DFT results

RPBE on rescaled r2SCAN geometries run on scandium trialuminide (space group Pm-3m), free-standing (111) slab, 1.89 nm thick,, 8 atomic layers, 300 K, current along [10-1] (remark: not checked against measurements) finished: ballistic Landauer conductance per unit width at μ − E_F = -0.2 eV = 11.3 G₀/nm, ballistic Landauer conductance per unit width at μ − E_F = -0.1 eV = 10.9 G₀/nm, ballistic Landauer conductance per unit width at μ − E_F = +0.1 eV = 8.57 G₀/nm, ballistic Landauer conductance per unit width at μ − E_F = +0.2 eV = 9.03 G₀/nm
DFT (r2SCAN) run on molybdenum (space group Im-3m), free-standing (100) slab, 0.16 nm thick,, 1 atomic layer, 300 K, current along [001] (remark: not checked against measurements; the relaxation wasn't fully converged; magnetic here, unlike the bulk, perhaps spuriously) finished: ballistic Landauer conductance per unit width at μ − E_F = -0.2 eV = 3.86 G₀/nm, ballistic Landauer conductance per unit width at μ − E_F = -0.1 eV = 3.91 G₀/nm, ballistic Landauer conductance per unit width at μ − E_F = +0.1 eV = 3.60 G₀/nm, ballistic Landauer conductance per unit width at μ − E_F = +0.2 eV = 3.46 G₀/nm